CdKLiTe$_{2}$ (P3m1) by PBEsol => elastic Debye temperature θ$_{D}$ 179.8 K
Ag$_{4}$PdPt$_{4}$ (I4/mmm) by EAM (force field) => elastic Debye temperature θ$_{D}$ 254.2 K
AlCuNiZr (P$\bar{3}$m1) by PET-OMat-S (machine-learned potential) => elastic Debye temperature θ$_{D}$ 411.5 K
HfCuAl2 (P4/mmm) by HSE06 => elastic Debye temperature θ$_{D}$ 418.6 K
GeN$_{4}$SiSr$_{2}$ (I$\bar{4}$) by PBEsol => elastic Debye temperature θ$_{D}$ 501.5 K
MoSi$_{6}$Ta$_{2}$ (C222) by PBEsol => elastic Debye temperature θ$_{D}$ 586.0 K
Br$_{2}$HK (I4/mcm) by PBEsol => elastic Debye temperature θ$_{D}$ 170.7 K
Br$_{2}$Cl$_{2}$Cs$_{2}$Pt (Pmm2) by HISS => elastic Debye temperature θ$_{D}$ 115.2 K
LiSTeY (R$\bar{3}$m) by PBEsol => elastic Debye temperature θ$_{D}$ 245.3 K
As$_{2}$In$_{3}$P (Pmm2) by PBEsol => elastic Debye temperature θ$_{D}$ 251.9 K
K$_{4}$PdPtS$_{4}$ (Cm) by PET-OMat-S (machine-learned potential) => elastic Debye temperature θ$_{D}$ 211.9 K
AlC$_{2}$Zr (P4/mmm) by PBEsol => elastic Debye temperature θ$_{D}$ 671.5 K
N$_{2}$TiZr (Pmmn) by r2SCAN => elastic Debye temperature θ$_{D}$ 764.2 K
GaHfInZr (P4mm) by PBEsol => elastic Debye temperature θ$_{D}$ 296.3 K
MgIn2SnN4 (I-42m) by HSE06 => elastic Debye temperature θ$_{D}$ 437.0 K
CaCl$_{6}$CsLa (P312) by LDA (remark: doubtful: it relaxed to a cell whose proportions differ from the given one's by over 8%) => elastic Debye temperature θ$_{D}$ 132.6 K